Calculated properties

gaseous tris(dimethylamido)(methyl)tin (SnMe(NMe2)3), C atom (bonded to 3 H and N; one of 6 alike), isolated molecule by PBEsol ΔSCF on r2SCAN+rVV10 geometries → core-level C 1s binding energy (from the vacuum level, calibrated to one measured line) 290.83 eV, core-level C 1s binding-energy shift (relative to C bonded to 4 H in gaseous CH4) -0.01 eV
(101) surface of α-cristobalite SiO$_{2}$ with a single-silanol density of 4.9 nm⁻², C atom (in a molecule with no bond to the surface; bonded to 2 H, O and C) of intact adsorbed BuOH, areal coverage of 0.61 per square nanometer by HSE06 ΔSCF on r2SCAN+rVV10 geometries (remark: its lab check passed, but had no case like this) → core-level C 1s binding energy (from the vacuum level of the adsorbate-free surface, calibrated to one measured line) 292.32 eV
OH-terminated amorphous Al$_{2}$O$_{3}$ (7.2 OH nm⁻²), C atom (bonded to 3 F and C; one of 2 alike) of intact adsorbed hexafluoroacetylacetone (enol), areal coverage of 0.90 per square nanometer by HSE06 ΔSCF on r2SCAN+rVV10 geometries (remark: its lab check passed, but had no case like this; one small patch, and a learned potential made the glass; the surface is metastable, as it has a lower form; less sure, as electrons probably drifted into a level that the hole pulls down) → core-level C 1s binding energy (from the vacuum level of the adsorbate-free surface, calibrated to one measured line) 298.29 eV
OH-terminated m-ZrO$_{2}$(-111) (4.5 bridging OH nm⁻²), C atom (in C9H24HfN3; bonded to 3 H and C; one of 3 alike) of the adsorbed product of the step O-H* + Hf(NEtMe)4 → O-Hf(NEtMe)3* + HNEtMe, areal coverage of 0.75 per square nanometer by PBEsol ΔSCF on r2SCAN+rVV10 geometries (remark: its lab check passed, but had no case like this; the product may have lower forms) → core-level C 1s binding energy (from the vacuum level of the adsorbate-free surface, calibrated to one measured line) 289.56 eV
bare Mo(110), C atom (bonded to H and 2 C, and to Mo of the surface; one of 4 alike) of intact adsorbed MgCp2, coverage 0.89 per nm² by PBEsol ΔSCF on r2SCAN+rVV10 geometries (remark: its lab check passed, but had no case like this; partly dissociated, with a bond stretched by over 18%) → core-level C 1s binding energy (from the Fermi level, calibrated to one measured line) 283.93 eV
bare Ru(0001), C atom (bonded to 3 H and S) of intact adsorbed MeSH, coverage 0.99 per nm² by PBEsol ΔSCF on r2SCAN+rVV10 geometries (remark: its lab check passed, but had no case like this; at best metastable, as a reacted form is lower) → core-level C 1s binding energy (from the Fermi level, calibrated to one measured line) 284.90 eV
clean TiN(100) surface, C atom (bonded to 3 H and O; one of 4 alike) of intact adsorbed Hf(OMe)4, areal coverage of 0.86 per square nanometer by RPBE ΔSCF on r2SCAN+rVV10 geometries (remark: its lab check passed, but had no case like this) → core-level C 1s binding energy (from the Fermi level, calibrated to one measured line) 287.15 eV
clean Rh(111) surface, C atom (bonded to 3 H and Si; one of 3 alike) of intact adsorbed SiMe3Cl, areal coverage of 1.01 per square nanometer by r2SCAN ΔSCF on r2SCAN+rVV10 geometries (remark: its lab check passed, but had no case like this; at best metastable, as a reacted form is lower; the hole is probably overscreened in this small cell) → core-level C 1s binding energy (from the Fermi level, calibrated to one measured line) 284.08 eV
clean Si(100)-p(2×2) with buckled dimers, C atom (in C4H13N2Si; bonded to 3 H and N; C-N 1.45 Å) of reacted SiH(NMe2)3 (split into C4H13N2Si (on Si) and C2H6N (on Si)), areal coverage of 0.85 per square nanometer by PBEsol ΔSCF on r2SCAN+rVV10 geometries (remark: its lab check passed, but had no case like this; other products may be lower) → core-level C 1s binding energy (from the vacuum level of the adsorbate-free surface, calibrated to one measured line) 290.89 eV
clean W(110) surface, C atom (in C2H6Si; bonded to 3 H and Si) of the adsorbed product of the step SiMe3* → SiMe2* + Me* (earlier: SiMe3(NMe2) dissociates at its bond to NMe2), areal coverage of 0.88 per square nanometer by r2SCAN ΔSCF on r2SCAN+rVV10 geometries (remark: its lab check passed, but had no case like this; the product may have lower forms) → core-level C 1s binding energy (from the Fermi level, calibrated to one measured line) 283.89 eV
gaseous trimethoxy(methyl)silane (SiMe(OMe)3), C atom (bonded to 3 H and Si), isolated gas-phase molecule by RPBE ΔSCF on r2SCAN+rVV10 geometries → core-level C 1s binding energy (from the vacuum level, calibrated to one measured line) 290.02 eV, core-level C 1s binding-energy shift (relative to C bonded to 4 H in gaseous CH4) -0.82 eV
surface-hydroxylated m-HfO$_{2}$(-111) (2.3 OH_t and 2.3 OH_br per nm²), C atom (in C4H13HfN2O; bonded to 3 H and N; one of 4 alike) of the adsorbed product of the step O-Hf(NMe2)3* + H2O → O-Hf(NMe2)2(OH)* + HNMe2 (earlier: Hf(NMe2)4 binds at O-H and loses NMe2 as HNMe2), areal coverage of 0.76 per square nanometer by HSE06 ΔSCF on r2SCAN+rVV10 geometries (remark: its lab check passed, but had no case like this; the product may have lower forms) → core-level C 1s binding energy (from the vacuum level of the adsorbate-free surface, calibrated to one measured line) 290.33 eV
bare, unpassivated amorphous InGaZnO$_{4}$, C atom (in C2H5; bonded to 3 H and C) of reacted ZnEt2 (split into C2H5Zn (on O) and C2H5 (on In)), areal coverage of 0.86 per square nanometer by PBEsol ΔSCF on r2SCAN+rVV10 geometries (remark: its lab check passed, but had no case like this; one small patch, and a learned potential made the glass; other products may be lower) → core-level C 1s binding energy (from the vacuum level of the adsorbate-free surface, calibrated to one measured line) 290.50 eV
gaseous diisopropylamine (HNiPr2), C atom (bonded to H, N and 2 C; one of 2 alike), isolated molecule by HSE06 ΔSCF on r2SCAN+rVV10 geometries → core-level C 1s binding energy (from the vacuum level, calibrated to one measured line) 291.20 eV, core-level C 1s binding-energy shift (relative to C bonded to 4 H in gaseous CH4) 0.36 eV
hydroxylated w-ZnO(0001) with a bridging OH coverage of 5.6 nm⁻², C atom (in C6H18HfN3; bonded to 3 H and N; one of 6 alike) of the adsorbed product of the step O-H* + Hf(NMe2)4 → O-Hf(NMe2)3* + HNMe2, areal coverage of 0.92 per square nanometer by HSE06 ΔSCF on r2SCAN+rVV10 geometries (remark: its lab check passed, but had no case like this; the slab has an unscreened polarization field; the slab's own field lowers the top's lines by roughly 0.2 eV against the substrate's; the product may have lower forms) → core-level C 1s binding energy (from the vacuum level of the adsorbate-free surface, calibrated to one measured line) 289.04 eV
gaseous tris(methylcyclopentadienyl)yttrium (Y(MeCp)3), C atom (bonded to 3 H and C; one of 3 alike), isolated gas-phase molecule by HSE06 ΔSCF on r2SCAN+rVV10 geometries (remark: its lab check passed, but lacked some of these elements) → core-level C 1s binding energy (from the vacuum level, calibrated to one measured line) 290.58 eV, core-level C 1s binding-energy shift (relative to C bonded to 4 H in gaseous CH4) -0.26 eV
gaseous (1,5-cyclooctadiene)(ethylcyclopentadienyl)iridium (Ir(EtCp)(cod)), C atom (bonded to H, 2 C and Ir; C-C 1.42 to 1.44 Å, C-Ir 2.28 Å; one of 2 alike), isolated molecule by RPBE ΔSCF on r2SCAN+rVV10 geometries (remark: its lab check passed, but lacked some of these elements) → core-level C 1s binding energy (from the vacuum level, calibrated to one measured line) 289.87 eV, core-level C 1s binding-energy shift (relative to C bonded to 4 H in gaseous CH4) -0.97 eV
bare NiAl(110), C atom (bonded to 3 F and C; one of 2 alike) of intact adsorbed hexafluoroacetylacetone (enol), coverage 1.08 per nm² by r2SCAN ΔSCF on r2SCAN+rVV10 geometries (remark: its lab check passed, but had no case like this) → core-level C 1s binding energy (from the Fermi level, calibrated to one measured line) 291.58 eV
gaseous bis(ethylcyclopentadienyl)magnesium (Mg(EtCp)2), C atom (bonded to 3 C and Mg; one of 2 alike), isolated gas-phase molecule by RPBE ΔSCF on r2SCAN+rVV10 geometries (remark: its lab check passed, but lacked some of these elements) → core-level C 1s binding energy (from the vacuum level, calibrated to one measured line) 289.71 eV, core-level C 1s binding-energy shift (relative to C bonded to 4 H in gaseous CH4) -1.13 eV
amorphous Si$_{3}$N$_{4}$ bearing 4.3 NH$_{2}$ groups and 4.3 NH groups per square nanometer, C atom (bonded to 2 H and 2 C; one of 2 alike) of intact adsorbed butanal, areal coverage of 0.86 per square nanometer by HSE06 ΔSCF on r2SCAN+rVV10 geometries (remark: its lab check passed, but had no case like this; one small patch, and a learned potential made the glass; the surface is metastable, as it has a lower form; at best metastable, as a reacted form is lower) → core-level C 1s binding energy (from the vacuum level of the adsorbate-free surface, calibrated to one measured line) 289.57 eV
gaseous trimethylaluminium (AlMe3), C atom (bonded to 3 H and Al; one of 3 alike), isolated molecule by HSE06 ΔSCF on r2SCAN+rVV10 geometries (remark: its lab check passed, but lacked some of these elements) → core-level C 1s binding energy (from the vacuum level, calibrated to one measured line) 289.48 eV, core-level C 1s binding-energy shift (relative to C bonded to 4 H in gaseous CH4) -1.36 eV
monoclinic HfO$_{2}$(001) sandwiched between Ti$_{3}$AlC(001) electrodes, C atom (bonded to 6 Ti at 2.02 to 2.10 Å; 2.9 Å from the defect's centre; 2.0 Å into the electrode from the electrode's outer plane) at interstitial H (4.1 Å into the electrode from the electrode's outer plane) in a stack by PBEsol ΔSCF on r2SCAN geometries (remark: atoms' shifts narrowly missed their lab check; one small model of the interface; the stack's own moments are left out) → core-level C 1s binding energy (from the Fermi level, calibrated to one measured line) 282.40 eV, core-level C 1s binding-energy shift (relative to the mean line inside the electrode without the defect) 0.05 eV, initial-state part of the C 1s shift (relative to the mean line inside the electrode without the defect) 0.05 eV, final-state (screening) part of the C 1s shift (relative to the mean line inside the electrode without the defect) 0.00 eV
gaseous bis(1-dimethylamino-2-methyl-2-propoxo)germanium (Ge(dmamp)2), C atom (bonded to O and 3 C; C-O 1.41 Å, C-C 1.53 to 1.56 Å), isolated gas-phase molecule by HSE06 ΔSCF on r2SCAN+rVV10 geometries → core-level C 1s binding energy (from the vacuum level, calibrated to one measured line) 291.35 eV, core-level C 1s binding-energy shift (relative to C bonded to 4 H in gaseous CH4) 0.51 eV
gaseous trimethyl(methylcyclopentadienyl)platinum (Pt(MeCp)Me3), C atom (bonded to 3 H and C), isolated gas-phase molecule by r2SCAN ΔSCF on r2SCAN+rVV10 geometries (remark: its lab check passed, but lacked some of these elements) → core-level C 1s binding energy (from the vacuum level, calibrated to one measured line) 290.81 eV, core-level C 1s binding-energy shift (relative to C bonded to 4 H in gaseous CH4) -0.03 eV, initial-state part of the C 1s shift (relative to C bonded to 4 H in gaseous CH4) 0.77 eV, final-state (screening) part of the C 1s shift (relative to C bonded to 4 H in gaseous CH4) -0.80 eV